Simulation summary

When TiCaO₃ (R3m) is calculated with PET-OMat-S (machine-learned potential) (remark: without LO-TO splitting), the maximum zone-center phonon frequency (no LO-TO splitting) is 617 cm-1.
When ordered AlAs₀.₅P₀.₅ (P2₁/m) is calculated with PET-MAD-S 1.6 (machine-learned potential) (remark: without LO-TO splitting), the maximum zone-center phonon frequency (no LO-TO splitting) is 470 cm-1.